First-principles data

zinc-blende SiC (3C, F-43m) with 3.12% O substitution on the C sublattice (1.5×10²¹ dopants/cm³) (periodic array of neutral dopants, at the undoped r2SCAN lattice, lowest competing form, site symmetry -43m) was studied in r2SCAN (remark: not checked against measurements), where its energy relative to the preferred configuration with 3m site symmetry equals 0.04 eV, its avg. NN bond length at the O atom equals 2.015 Å and its displacement of the O atom from its ideal lattice site equals 0.00 Å.

Within r2SCAN+rVV10, 2H-MoSe2:Cl (P63/mmc, [Cl] = 3.2×10²⁰ cm⁻³, 1% of Se sites) (bulk layered crystal, periodic array of neutral dopants, at the undoped r2SCAN+rVV10 lattice, a competing form, site symmetry m) (remark: not checked against measurements) is found to have an energy relative to the preferred configuration with 3m site symmetry of -0.02 eV, an avg. NN bond length at the Cl atom of 2.565 Å, a minimum nearest-neighbour distance of Cl of 2.498 Å, a longest Cl nearest-neighbor bond length of 2.700 Å, a displacement of the Cl atom from its ideal lattice site of 0.10 Å and a supercell magnetic moment per dopant atom of 0.98 μB.